DFT results

- Ge7C3 (space group Cm), with the lattice vectors of Si7C3: GGA-PBEsol (remark: doubtful) electronic density of states near the Fermi level (within about 0.2 eV) 0.123 states/eV per atom
- MgCu2F6 (space group P-31m): GGA-PBEsol electronic density of states near the Fermi level (within about 0.2 eV) 0.978 states/eV per atom, spin polarization near the Fermi level -100 %, largest local spin magnetic moment μ_spin 0.742 μ_B
- Sc6CSb (space group R-3), with the lattice vectors of Ti6CSb: HSE electronic density of states near the Fermi level (within about 0.2 eV) 0.523 states/eV per atom
- MnCoSi (space group I4mm), on the lattice of MnCoGe: GGA-PBEsol electronic density of states near the Fermi level (within about 0.2 eV) 0.757 states/eV per atom, ⟨v_F⟩ 2.708 10⁵ m/s, spin polarization near the Fermi level -6.46 %, VRH shear modulus G 66.12 GPa, Hill-averaged Young's modulus 168.9 GPa, elastic stiffness constant C11 184.9 GPa
- NiAuSn6 (space group R-3): rSCAN electronic density of states near the Fermi level (within about 0.2 eV) 0.403 states/eV per atom
- BaBi2 (space group P2_1/m): BLYP electronic density of states near the Fermi level (within about 0.2 eV) 0.220 states/eV per atom
- SrBa3Au4 (space group P3m1): GGA-PBEsol electronic density of states near the Fermi level (within about 0.2 eV) 0.646 states/eV per atom, VRH shear modulus G 7.97 GPa, Hill-averaged Young's modulus 21.32 GPa, elastic stiffness constant C11 57.54 GPa, elastic stiffness constant C12 37.82 GPa, elastic stiffness constant C13 7.87 GPa
- PdCoO2 delafossite, +1% uniaxial strain parallel to [0001]: DFT-LDA electronic density of states near the Fermi level (within about 0.2 eV) 0.249 states/eV per atom, ⟨v_F⟩ 3.647 10⁵ m/s
- YPt2Ge2 (space group P4/nmm): HISS+SOC electronic density of states near the Fermi level (within about 0.2 eV) 0.428 states/eV per atom
- YZr2Co4Zn (space group R-3m): r²SCAN electronic density of states near the Fermi level (within about 0.2 eV) 0.609 states/eV per atom, spin polarization near the Fermi level -2.87 %, largest local spin magnetic moment μ_spin 1.220 μ_B
- NaCuPS4 (space group I-4), on the lattice of AgCuPS4: GGA-PBEsol (remark: doubtful: a control may not isolate what it is meant to, or may not be quite as described) electronic density of states near the Fermi level (within about 0.2 eV) 0.909 states/eV per atom
- SrZrSb (space group I4/mmm), (001) biaxial strain, ε = +1.2%: GGA-PBEsol electronic density of states near the Fermi level (within about 0.2 eV) 0.985 states/eV per atom, strain energy 2.608 meV per atom, average in-plane stress (tensile positive) 1.159 GPa
- HfPd8 (space group I4/mmm), +1% uniaxial strain parallel to [001]: r2SCAN-L electronic density of states near the Fermi level (within about 0.2 eV) 0.929 states/eV per atom
- IrSi2 (space group Fm-3m), on the lattice of CoSi2: r²SCAN electronic density of states near the Fermi level (within about 0.2 eV) 0.217 states/eV per atom, ⟨v_F⟩ 11.68 10⁵ m/s
- SrPdIrAl5 (space group Imm2): HSE electronic density of states near the Fermi level (within about 0.2 eV) 0.343 states/eV per atom, VRH shear modulus G 42.08 GPa, Hill-averaged Young's modulus 106.9 GPa, Poisson's ratio (Voigt–Reuss–Hill average) 0.270, v_L (polycrystal) 4.837 km s⁻¹, v_t (polycrystal) 2.716 km s⁻¹
- YPtPO (space group P4/nmm): GGA-PBEsol electronic density of states near the Fermi level (within about 0.2 eV) 0.370 states/eV per atom
- Ti5Co (space group P4/mmm): BLYP electronic density of states near the Fermi level (within about 0.2 eV) 1.236 states/eV per atom
- VSn2S4Se2 (space group P-3m1): rev-vdW-DF2 electronic density of states near the Fermi level (within about 0.2 eV) 0.450 states/eV per atom, spin polarization near the Fermi level 75.36 %, largest local spin magnetic moment μ_spin 1.280 μ_B
- Zr3V3Ir2 (space group Pmm2): r²SCAN electronic density of states near the Fermi level (within about 0.2 eV) 0.939 states/eV per atom
- InGaAl2Sb4 (space group P222): r²SCAN electronic density of states near the Fermi level (within about 0.2 eV) 0.344 states/eV per atom
- rocksalt cadmium(II) telluride, -0.8% uniaxial strain parallel to [001]: WC electronic density of states near the Fermi level (within about 0.2 eV) 0.488 states/eV per atom, ⟨v_F⟩ 5.636 10⁵ m/s
- Ga2As2Se3Te3 (space group P2/m), with the lattice vectors of Ga2Sb2Se3Te3: r2SCAN+D3(BJ) electronic density of states near the Fermi level (within about 0.2 eV) 0.387 states/eV per atom, VRH shear modulus G 11.48 GPa, Hill-averaged Young's modulus 27.44 GPa, Poisson's ratio (Voigt–Reuss–Hill average) 0.196, v_L (polycrystal) 2.339 km s⁻¹, v_t (polycrystal) 1.439 km s⁻¹
- LaZnAl (space group P6_3mc), applied [11-20]–[1-100] shear of +2.25%: HSE (remark: doubtful: the average over energy may be far from the value at the Fermi level itself, and can even change the other way) electronic density of states near the Fermi level (within about 0.2 eV) 0.111 states/eV per atom
- Mg2PdO3 (space group Immm), applied [100]–[010] shear of +2.25%: r²SCAN electronic density of states near the Fermi level (within about 0.2 eV) 0.579 states/eV per atom, strain energy 1.388 meV per atom, stress in shear 1.957 GPa